HSE06 predicts that Ir4Zr3HfAs4 (P-43m) has a calculated bandgap energy of 0.94 eV.
MACE-MPA-0 (machine-learned potential) predicts that W2V (I4/mmm) (+3% shear strain between [001] and [110]) has an energy difference ΔE with respect to the unstrained lattice of 3.623 meV/atom and a shear stress component of 2.562 GPa.
r²SCAN predicts that Au2Pt (C2/m) (+1.2% uniaxial strain along [100]) has a lowest zone-center optical phonon frequency (negative if imaginary) of 71.91 cm⁻¹.
PBEsol gives TiGa3AlO8 (Cm) (at 5 GPa) a total (electronic + ionic) dielectric constant of 29.4.